Calculated properties

C4OSn5 (space group R-3m) was studied in r2SCAN, where its volume per atom equals 14.0 A^3/atom.
CaPb4Pd (space group Cmcm) was studied in PET-OMat-S (machine-learned potential), where its volume per atom equals 28.6 A^3/atom.
Ni2InCuSn4 (space group P-3m1) was studied in HSE06, where its bulk elastic modulus equals 84 GPa.
Within HSE06, ZrAu3 (space group Pmmn) (+1.5% biaxial strain in the (010) plane) is found to have a calculated Eg of 0.00 eV.
F3PdTl (space group Pm-3m) was studied in TM, where its N(E) within ~0.2 eV of EF equals 0.297 states/eV per atom.
BiNiZr (space group Cmcm) was studied in SCAN+rVV10, where its volume per atom equals 21.4 A^3/atom.
Mg4Pb3S6Se (space group R3m) was studied in LDA, where its formation energy from the elements equals -1.02 eV/atom.
Within r2SCAN-L, MnCu2Ga (space group P4/mmm) (remark: not the ground state; doubtful: it relaxed to a cell whose proportions differ from the given one's by over 8%) is found to have a volume per atom of 12.9 A^3/atom.
Within optPBE-vdW, Ba3FeSn2O9 (space group P-3m1) (-0.8% uniaxial strain along [11-20]) is found to have a magnetic moment per atom of 0.27 μB per atom.
AsCl2F (space group Cm) was studied in HSE06+D3(BJ), where its calculated smallest direct gap equals 4.824 eV and its hole conductivity effective mass (directional harmonic mean) equals 1.574 m₀.
Within PBEsol, Fe2PdNi6 (space group C2/m) is found to have a lattice parameter along the a axis of 7.922 Å, a unit cell dimension b of 3.535 Å, a lattice constant c of 7.520 Å, a D_calc of 9.473 g/cm3, an avg. NN distance rNN of 2.448 Å and a conventional unit cell angle β of 108.3 °.
Bi2Mn6Ni (space group P-62m) (ε_biax = -3% in the (10-10) plane) was studied in r2SCAN, where its lattice constant c equals 3.337 Å, its D_calc equals 8.167 g/cm3, its avg. NN distance rNN equals 2.574 Å, its shortest Mn–neighbor distance in the first coordination shell equals 2.445 Å, its longest Mn–neighbour distance in the first coordination sphere equals 2.560 Å and its out-of-plane strain normal to (10-10) equals 3.613 %.
CSiTiV (space group P-3m1) was studied in HSE12s, where its N(E) within ~0.2 eV of EF equals 0.314 states/eV per atom.
Al4Ga4SSe7 (space group P3m1) (at a pressure of 3 GPa) was studied in HSE06+D3, where its volume per atom equals 22.6 A^3/atom.
strontium molybdate(VI) (space group I41/amd) was studied in HSE06, where its formation energy from the elements equals -2.60 eV/atom. In experiments on SrMoO4 (tetragonal, I41/a), the formation enthalpy is -1559 kJ/mol, or -2.693 eV/atom.
Au3CoNi4 (space group Cmmm) was studied in LDA, where its calculated Eg equals 0.00 eV.